formula & case & method & remark & initial-state Ga 1s core-level shift (CLS) from the mean Ga binding energy in the defect-free film [eV] & initial-state Ga 1s core-level shift (CLS) from the same atom's binding energy in the pristine structure [eV] \\
\hline
low-density a-InGaZnO$_{4}$ model with ρ = 4.75 g·cm⁻³ & Ga atom (bonded to 4 O; 3.19 Å from the defect) at an O vacancy holding one H (charge -1; as H on metal; the missing O was bonded to 2 In and 1 Zn; nearest metals Zn at 1.8 Å, In at 2.3 Å, In at 2.3 Å, Ga at 3.2 Å and Ga at 3.7 Å) & r²SCAN & not checked against measurements; a learned potential made the glass; metals trap two of the electrons, and in HSE06 such forms are almost never as stable as charge +1; without the cell's charged background, about 0.2 eV higher per unit of positive charge; with the core hole its sign may differ & 0.20 & -0.13 \\